First-principles data

| Compound | Symmetry | System | Functional | Remark | Result |
|---|---|---|---|---|---|
| FeSe | - | two-dimensional crystal, isotropic in-plane strain of +1.5% | DFT-PBE | doubtful | density of states within about 0.2 eV of the Fermi level 0.657 states/eV per atom; energy relative to the unstrained cell 3.273 meV/atom; mean in-plane stress, positive in tension 1.099 N/m |
| TiSi3O8 | #10 | - | revPBE | - | mean electron mass 1.07 electron masses |
| TaWS4 | - | two-dimensional crystal, isotropic in-plane strain of +1.5% | DFT-PBE | - | calculated band gap 0.00 eV |
| CaSrSn2O6 | I-42m | - | MACE-MPA-0 (machine-learned potential) | - | volume 13.3 Å³ per atom |
| Ga3AlAs4 | P3m1 | +1.2% uniaxial strain along [0001] | GFN1-xTB (tight binding) | - | lowest optical phonon at the zone centre (negative if imaginary) 40.06 cm⁻¹ |
| Sr2PtO2S2 | #44 | - | DFT-PBE | - | lattice constant a 4.126 Å; lattice constant b 4.607 Å; lattice constant c 14.16 Å; density 5.758 g/cm³; mean distance to the nearest neighbour 2.283 Å; shortest distance from O to its first shell of neighbours 2.039 Å |
| Co3Cu3Sn2 | R3m | on the lattice of Co3Au3Sn2 | DFT (LDA) | - | net moment 0.46 μB per atom |
| KNaSe | #129 | - | DFT-PBEsol | - | mean electron mass 0.28 electron masses |